Calculations on Mg4MnN4 [P-1] with r²SCAN yield an E_f of -0.8 eV/atom.

Calculations on NpF4 (neptunium tetrafluoride) [C2/c] with r²SCAN yield an E_f of -4.0 eV/atom.